Calculated properties

| Formula | Space group | System | Theory | Remark | Substitution energy [eV] |
|---|---|---|---|---|---|
| 211 MAX phase vanadium aluminum carbide | - | Al-site Sb (Sb_Al), 1 in 8 | PET-OMat-S (machine-learned potential) | - | 0.8 |
| hexagonal GaTe | P63/mmc | Ge substituting for Te, 1 in 16 | r²SCAN+D3(BJ) | - | 1.9 |
| Cd2MgSe3 | P1 | Se-site Cl (Cl_Se) (site 1 of 6), 1 in 12 | SevenNet-0+D3(BJ) (machine-learned potential) | - | -0.7 |
| PtCo2Te4 | I41/amd | Te-site P (P_Te), 1 in 16 | BEEF-vdW | doubtful: it includes the strain energy of another functional's geometry | 0.3 |
| Sc2H2ClBr3 | P3m1 | Br-site Se (Se_Br) (site 3 of 3), 1 in 12 | r²SCAN+D3(BJ) | - | 2.6 |
| blue gold (In2Au) | - | Au-site Mo (Mo_Au), 1 in 8 | PBEsol | doubtful | 2.5 |
| AlGa2Sb3 | P31m | Sb-site Sn (Sn_Sb) (next to 4 Ga), 1 in 18 | r2SCAN | doubtful | 0.8 |
| Zn2Pd8Se | P4/mmm | Se-site Br (Br_Se), 1 in 4 | PET-OMat-S (machine-learned potential) | - | 1.6 |
| SnHgAg2Se4 | Pmn21 | Ag-site Bi (Bi_Ag), 1 in 8 | optB86b-vdW | doubtful: it includes the strain energy of another functional's geometry | 0.4 |
| Nb5Se4 | I4/m | S substituting for Se, 1 in 12 | PET-OMat-S (machine-learned potential) | - | -0.5 |
| GaZnScO4 | R3m | O-site F (F_O) (next to 3 Sc and 1 Zn), 1 in 16 | PBEsol | - | 0.6 |
| RuC4O4 (ruthenium tetracarbonyl) | Ibam | O-site P (P_O) (site 1 of 2), 1 in 16 | HSE06 | doubtful: it includes the strain energy of another functional's geometry | 5.1 |